SnS-type Janus monolayer Pb2SeTe having Pb–Se atoms on the top face and Pb–Te atoms on the bottom face, relaxed from a polar initial structure
functional: r²SCAN
remark: not checked against measurements
effective charge per metal atom averaged over the polar displacement: 4.6 e